monoclinic HfO₂ in P2₁/c, No. 14, niobium incorporated on the hafnium sublattice, total spin moment of 0 μB in the +1 charge state and 1 μB in the 0 charge state by hybrid DFT (HSE06) (remark: the host also self-traps holes; such energies were too low in their lab check) => Eem^vert (h⁺ capture, initial q = 0) 2.84 eV, vertical excitation energy from the VBM to the defect level, initial charge state +1 4.69 eV
c-Si, hydrogen interstitial defect, total spin moment of 0 μB in the +1 charge state and 1 μB in the 0 charge state by HISS (remark: one charge is never the lowest (negative U); such values missed their lab check) => Eem for electron capture at q = +1 (vertical, if radiative) 0.16 eV, optical ionization energy (vertical) for electron detrapping from charge 0 0.27 eV, Eem^vert (h⁺ capture, initial q = 0) 1.16 eV, vertical excitation energy from the VBM to the defect level, initial charge state +1 1.27 eV
low quartz (SiO₂), defect pair of an oxygen-site vacancy and a silicon-site vacancy, net magnetization 0 μB (q = +2), 1 μB (q = +1), metastable geometry for q = +2 by DFT (r2SCAN) (remark: a lower electronic state was found; it has rearranged away from the named sites; one charge is never the lowest (negative U); an unsure charge correction; less sure for a partly filled level; one charge would lose its carrier to a band; such energies were too low in their lab check) => Eem for electron capture at q = +2 (vertical, if radiative) 3.09 eV, vertical excitation energy from the VBM to the defect level, initial charge state +2 3.51 eV
4H-SiC, boron incorporated on the silicon sublattice, Si(h) site, total magnetization 1 μ_B (q = 0) and 0 μ_B (q = -1) by HISS (remark: such values missed their lab check) => Eem for electron capture at q = 0 (vertical, if radiative) 1.64 eV, optical ionization energy (vertical) for electron detrapping from charge -1 3.62 eV, Eem^vert (h⁺ capture, initial q = -1) 0.06 eV, vertical excitation energy from the VBM to the defect level, initial charge state 0 2.05 eV
wurtzite GaN in P6₃mc, No. 186, strontium incorporated on the gallium sublattice, total spin moment of 2 μB in the +1 charge state and 1 μB in the 0 charge state by HISS (remark: such values missed their lab check) => Eem for electron capture at q = +1 (vertical, if radiative) 2.66 eV, vertical excitation energy from the VBM to the defect level, initial charge state +1 1.39 eV